{"compound": "aqueous oxidation of the Si-As bond of SiH2(OH)-AsH2 (a cluster model of arsenic-doped silicon) by H2O2 with NH3", "system": "extra explicit H2O: 3, etchant: 1 M and preassociated, oxidation: multistep", "method": "LC-ωPBE-D3(BJ)/SMD//B3LYP-D4", "remark": "this method missed its lab check", "Δ‡G at 25 °C (greatest increase from the reactants or any preceding local minimum) [kJ/mol]": 76.1, "log10 of the Eyring rate constant per bond (s⁻¹) at 25 °C and 1 M preassociated etchant": -0.5}
{"compound": "amorphous In-Ga oxide (In:Ga = 1:1)", "system": "Ga atom (bonded to 5 O at 1.87 to 2.16 Å), defect-free, quenched sample 8", "method": "LAK on r2SCAN geometries", "remark": "such values missed their lab check; a learned potential made the glass", "nuclear quadrupole coupling constant C_Q of ⁷¹Ga [MHz]": -17.4}
{"compound": "c-elemental silicon", "system": "(Ni_i + Ga_Si) complex, charge 0, spin 1/2, about Cs symmetry, nucleus: Si with 4 Si at 2.36 Å, 5.88 Å from the atom with the most spin, mean of 2 alike", "method": "PBEsol on HSE06 geometries", "remark": "the isotropic part lacks core polarization", "²⁹Si Fermi contact term [MHz]": -8.55, "A_dip(²⁹Si) (A∥ = A_iso + 2A_dip) [MHz]": -2.46}
{"compound": "non-crystalline La2Si2O7", "system": "reaction Si-O + H2 → Si-H + H-O of one molecule with one Si-O bond, scission of one typical 1.61 Å bond, first shell of attacked Si: 4 O, of departing O: 1 Si + 2 La, O-centered angles involving this bond 100° and 143°", "method": "transition-state theory on r2SCAN+rVV10", "remark": "not checked against measurements; a learned potential made the glass; the search is unsure in glasses with a metal; includes the molecule's move from another atom, where it may react more easily; the attacked bond doesn't fully break; no tunnelling or back reaction", "log₁₀ k (k in s⁻¹, from the reactant complex, 400 °C)": 0.6, "log₁₀ k (k in s⁻¹, from the reactant complex, 900 °C)": 5.8}
{"compound": "Si segregated at the Σ7 (321)[-111] symmetric tilt grain boundary in fcc Cu", "system": "solute on the Cu site 0.7 Å away from the interface plane, boundary area of 0.96 nm² per solute atom", "method": "r²SCAN", "remark": "this method missed its lab check", "segregation energy from substitutional solution in bulk copper (negative when the solute is bound) [eV]": -0.25}
{"compound": "β-Ga2O3", "space_group": "C2/m", "system": "interstitial C, charge +1, spin 1/2, about C1 symmetry, nucleus: Ga with 6 O at 1.93 to 2.08 Å, 3.2 Å from the atom with the most spin", "method": "PBEsol on HSE06 geometries", "remark": "this charge is never the stable one; the isotropic part lacks core polarization", "isotropic hf interaction constant a of ⁶⁹Ga [MHz]": 235, "⁶⁹Ga anisotropic hyperfine parameter b (A∥ = a + 2b) [MHz]": 5.15}
{"compound": "the reaction Ru(cymene)(chd)* → Ru(cymene)* + chd* on Ru(10-15) precovered with 11.8 H per nm²", "system": "1.69 nm² cell, chd: 1,3-cyclohexadiene, cymene: p-cymene", "method": "rev-vdW-DF2", "remark": "this method missed its lab check on clean surfaces' barriers; the barrier may be far too high, as the path may not begin at the reactant's lowest pose", "saddle-point energy with respect to the gaseous reactant [eV]": -3.21, "change in transition-state energy from the clean surface, with both energies relative to the gas [eV]": 1.97}
{"compound": "clean Si0.5Ge0.5(001)-2×1", "system": "band of the scissor of SiH2 bonded to C and Si (one mode per cell) at the reacting site after the step SiH3CH3(g) → SiH2CH3* + H* (at the two atoms of one dimer (bare Si and bare Si)), 2.5 nm² cell", "method": "PBEsol", "remark": "not checked against measurements; the product may have lower forms; rough, from few k-points", "sum of the two in-plane components of the infrared intensity per cell [km/mol]": 85}
{"compound": "C on O's site with added H near the interface of amorphous SiO2 on amorphous InGaZnO4 (model 2)", "system": "1.9 Å into the amorphous InGaZnO4 from interface 1", "method": "HSE06", "remark": "one site in one model; shallow levels aren't counted; the passivant doesn't stay bonded at the defect; includes a wider rearrangement of the stack; its depth differs with its charge", "thermodynamically stable charge state for all Fermi levels in the gap of amorphous InGaZnO4 [e]": 7}
{"compound": "amorphous oxide with a metal composition of In:Ga:Zn = 2:1:3", "system": "Zn atom (bonded to 3 O; to 4 O without the defect; 2.57 Å from the defect) at an O vacancy holding two H (charge +2; as one H on metal and a hydroxyl; the missing O was bonded to 2 In and 2 Zn; nearest metals In at 2.1 Å, In at 2.2 Å, Zn at 2.6 Å, Zn at 3.1 Å and Zn at 3.2 Å)", "method": "HSE06 on r2SCAN geometries", "remark": "such values missed their lab check; a learned potential made the glass", "⁶⁷Zn NMR quadrupolar coupling parameter C_Q [MHz]": 44.6}
{"compound": "TiN(111)–Hf0.5Zr0.5O2–TiN(111) sandwich structure with Hf0.5Zr0.5O2 in the orthorhombic phase", "system": "Al on Zr's site (2.8 Å into the orthorhombic Hf0.5Zr0.5O2 from the electrode's outer plane that the polarization points towards; nearest its centre are Al at 0.0 Å, O at 1.8 Å and O at 1.9 Å) in a stack", "method": "PBEsol on r2SCAN geometries", "remark": "atoms' shifts narrowly missed their lab check; one small model of the interface; the stack's own moments are left out", "change in Hf 4f binding energy on introducing the defect (initial-state model, single atom, higher in value of 2 kinds of site 3.5 Å from the defect centre) [eV]": -0.07, "defect-induced initial-state ΔE_B(Zr 3d) for one atom at a distance of 3.7 Å from the defect center [eV]": -0.15, "defect-induced initial-state ΔE_B(Zr 3d) for one atom at a distance of 3.8 Å from the defect center [eV]": -0.15, "defect-induced initial-state ΔE_B(O 1s) for one atom at a distance of 3.8 Å from the defect center [eV]": -0.02}
{"compound": "AlN(0001), with three F for every four top Al atoms", "system": "ligand transfer F* + BCl3 → Cl* + BFCl2, which hands Cl to a top Al atom (originally bonded to 3 N and 3 F), 1.33 nm² cell", "method": "HSE06-D3(BJ)//r2SCAN+rVV10", "remark": "not checked against measurements; the polar slab has an unscreened field", "energy of the most strongly bound state found relative to the separated reactants [eV]": -2.95, "energy of the separated products relative to the most strongly bound state found [eV]": 2.22}
{"compound": "amorphous Ga-Zn oxide (Ga:Zn = 2:1)", "system": "Ga atom (bonded to 4 O at 1.81 to 1.88 Å) (the higher in coupling of 2 such), defect-free, quenched sample 5", "method": "r2SCAN with semicore states", "remark": "such values missed their lab check; a learned potential made the glass; the sign means little, as η is near 1", "nuclear quadrupole coupling constant C_Q of ⁷¹Ga [MHz]": 15.3}
{"compound": "a free-standing (101) film of 6 cation layers cut from tetragonal (P42/nmc) ZrO2", "system": "indexed on a 3.6 × 3.6 × 5.2 Å cell, with 2 H2O taken up on each face, doped with 1 Ge for Zr per 45 Å² cell, dopants in the outermost cation layer", "method": "LDA on r2SCAN+rVV10 geometries", "remark": "the same calculation in r2SCAN+rVV10 missed its lab check", "Ge segregation energy relative to the film center, negative when favorable [eV per Ge]": -0.589}
{"compound": "beta-trisilicon tetranitride", "space_group": "No. 176", "system": "(Si_N + Al_Si) complex, N site type: 3 × Si at mean 1.74 Å, spin polarization 1 μB at q = -1 and 0 μB at q = -2", "method": "r²SCAN", "remark": "one charge is never the lowest (negative U); the pair isn't bound at some charges; from an extrapolated curve; such barriers missed their lab check, and real ones can be far lower", "classical thermal barrier for hole capture from the 1D configuration-coordinate model, starting charge state -2 [eV]": 1.41}
{"compound": "amorphous In-Zn-O with In:Zn = 1:1", "system": "Zn atom (bonded to 4 O; 3.56 Å from the defect) at interstitial H (charge -1; as H on metal; nearest metals In at 1.8 Å, In at 1.9 Å, Zn at 2.9 Å, Zn at 3.0 Å and Zn at 3.2 Å)", "method": "r²SCAN", "remark": "such values missed their lab check; a learned potential made the glass; usually not the lowest form at this charge", "⁶⁷Zn NMR quadrupolar coupling parameter C_Q [MHz]": 23.4, "quadrupolar asymmetry parameter η_Q": 0.55}